Computed values

r2SCAN gives Mg₄Pt₃H₄ (I4/mmm, no. 139) a density of 8.61 g/cm³, an energy above competing phases of 34 meV/atom, a cohesive energy of 3.60 eV/atom and a states at Fermi level of 0.22 per eV per atom.

HSE06 predicts that Ru₂VIn (Fm-3m, no. 225) has a calculated least direct gap of 0.89 eV.